First-principles data

* orthorhombic TaCo (space group Cmcm): r²SCAN ΔE<sub>f</sub> -0.14 eV per atom
* orthorhombic LaLuSe<sub>3</sub> (space group Pnma): r2SCAN+rVV10 ΔE<sub>f</sub> -2.21 eV per atom
* monoclinic Sc<sub>3</sub>Zr<sub>7</sub>W<sub>2</sub>N<sub>12</sub> (space group C2/m): r²SCAN ΔE<sub>f</sub> -1.71 eV per atom
* cubic Cs<sub>2</sub>InGaF<sub>6</sub> (space group Fm-3m): r²SCAN ΔE<sub>f</sub> -2.79 eV per atom